Calculated properties

At the DFT-HSE06 level, LiAgO2 (Pmna) shows an enthalpy of formation of -0.65 eV atom⁻¹. According to r2SCAN+rVV10, ThTiF$_{8}$ (Pm) has an enthalpy of formation of -4.00 eV atom⁻¹. At the DFT-PBE level, Ti2B2Sb (P-6m2) shows an enthalpy of formation of -0.72 eV atom⁻¹. According to DFT-r2SCAN, CeIr$_{2}$Ge$_{2}$ (P4/nmm) has an enthalpy of formation of -0.86 eV atom⁻¹. According to DFT-r2SCAN, U$_{3}$Rh$_{4}$Ge$_{4}$ (Immm) has an enthalpy of formation of -0.71 eV atom⁻¹. At the r2SCANh level, InNbO4 (P2/c) shows an enthalpy of formation of -2.52 eV atom⁻¹. According to r2SCAN+rVV10, TlWF$_{6}$ (R$\bar{3}$) has an enthalpy of formation of -2.65 eV atom⁻¹. According to DFT-r2SCAN, Pu2VO6 (P4/nmm) has an enthalpy of formation of -3.17 eV atom⁻¹. According to DFT-r2SCAN, PaAl$_{2}$ (I4$_{1}$/amd) has an enthalpy of formation of -0.20 eV atom⁻¹. According to vdW-DF-cx, calcium hydride iodide (P4/nmm) has an enthalpy of formation of -1.19 eV atom⁻¹. At the r2SCAN+rVV10 level, LiBaBi (Pnma) shows an enthalpy of formation of -1.03 eV atom⁻¹. At the DFT-r2SCAN level, Th$_{4}$Pa$_{3}$Ru$_{3}$ (Pnma) shows an enthalpy of formation of -0.37 eV atom⁻¹.